DFT results

RuO4 adsorbed on a full inhibitor layer of benzotriazole (bound by benzotriazole + OH* → C6H4N3* + H2O; 2.1 per nm²) on amorphous SiO$_2$ with 4.1 OH/nm² (surface cell area 1.45 nm²) was studied in HSE06-D3(BJ)//r2SCAN+rVV10 (remark: not checked against measurements; one patch of a glass that a learned potential made; the slab has a lower form), where its adsorption energy of the intact molecule, negative when bound equals -0.69 eV.